Calculated properties

[r2SCAN+rVV10] ZrTaV2Se6 (space group P3, trigonal) (remark: the magnetic order is undecided): largest atomic moment = 2.13 μB, magnetisation = 0.12 T, size of the spin polarisation at Fermi level = 19 %, lead of parallel spins over the best other order = -47 meV per magnetic atom
[r2SCAN meta-GGA] LuFe2Ge2 (space group I4/mmm, tetragonal): energy of formation = -0.42 eV/atom
[r2SCAN+rVV10] NbV2Se3 (space group Cmcm, orthorhombic): net moment = 0.00 μB/atom
[r2SCAN+U] Fe3VO7 (space group R3, rhombohedral): shear modulus = 28 GPa, Young's modulus = 76 GPa
[DFT (PBEsol)] Nb2NiPd9 (space group I4/mmm, tetragonal): bulk modulus = 217 GPa
[r2SCAN meta-GGA] Tc5RuSb (space group P4/mmm, tetragonal) (remark: the magnetic order is undecided): largest atomic moment = 0.48 μB, magnetisation = 0.21 T, size of the spin polarisation at Fermi level = 30 %, lead of parallel spins over the best other order = 2 meV per magnetic atom
[r2SCAN meta-GGA] TcOsSb4 (space group P2/m, monoclinic): largest atomic moment = 0.77 μB, magnetisation = 0.09 T, size of the spin polarisation at Fermi level = 96 %, lead of parallel spins over the best other order = 17 meV per magnetic atom
[r2SCAN meta-GGA] Ba3WInP4 (space group P2_12_12_1, orthorhombic): volume = 30.8 Å³/atom